First-principles data

At the GGA-PBEsol level, InPd2AgAu [R3m, #160] shows a volume of 16.8 A^3/atom. At the r²SCAN+rVV10 level, C10H8I2N2Ni [C2/c, #15] (remark: doubtful) shows a m_h* (harmonic average over directions) of 4.448 m_0. According to MACE-MPA-0 (machine-learned potential), ZnCd3SSe3 [P3m1, #156] (uniaxial [1-100] strain of +0.75%) has a volume of 27.6 A^3/atom. At the HISS level, ZrHf2O [Cc, #9] (biaxially strained by +0.5% in the (001) plane) shows a theoretical bandgap of 0.00 eV. At the HSE06 level, V2OH2F2 [C2/c, #15] ([010]–[001] shear strain: +1.2%) shows a theoretical bandgap of 2.78 eV. At the PET-OMat-S (machine-learned potential) level, Cr3Ir4 [I4/mmm] shows a single-crystal elastic constant C11 of 542.8 GPa, a single-crystal elastic constant C12 of 82.21 GPa, a single-crystal elastic constant C13 of 203.4 GPa, a single-crystal elastic constant C33 of 407.9 GPa and a single-crystal elastic constant C44 of -124.1 GPa. According to PET-OMat-S (machine-learned potential), Al3PAs2 [I-4m2, #119] has a bulk elastic modulus of 72 GPa. According to r²SCAN, Sn8IrNi [C222, #21] has an E_form of -0.08 eV per atom. At the r²SCAN level, Cr4BC [I422, #97] (biaxially strained by +0.8% in the (001) plane) shows an out-of-plane strain ε_⊥ for the (001) orientation of -0.719 %. At the r²SCAN level, Sc4SiGeSe2 [P2/m, #10] (lattice fixed to that of Sc4SiGeS2) shows an average DOS within approximately ±0.2 eV of the Fermi level of 0.185 states/eV per atom. According to N12, Bi2AlIn [Amm2, #38] (remark: doubtful: it includes the strain energy of another functional's geometry) has an E_form of 0.20 eV per atom. According to GGA-PBEsol, RhZr8 [I4/mmm, #139] has a volume of 20.8 A^3/atom. At the GGA-PBEsol level, SnIn4Sc5 [P4/mmm, #123] shows a volume of 21.7 A^3/atom. At the HSE06 level, HfLi2K2S4 [C2/m, #12] ([010]–[001] shear strain: +1.12%) shows an average nearest-neighbor distance of 2.565 Å, a minimum first-shell coordination distance d_min of S of 2.337 Å and a longest S bond length in the first coordination shell of 2.607 Å. According to WC, NiAuRb2F6 [Fm-3m, #225] has an average DOS within approximately ±0.2 eV of the Fermi level of 0.129 states/eV per atom, a spin polarization ratio near the Fermi energy of 99.46 % and a largest local magnetic moment (spin contribution) of 1.151 Bohr magnetons. At the WC level, Al2ZnO4 spinel [Fd-3m, #227] (remark: doubtful: it includes the strain energy of another functional's geometry) shows an E_form of -2.69 eV per atom. Experiment gives it a formation enthalpy of -493.6 kcal/mol (gahnite, 298 K).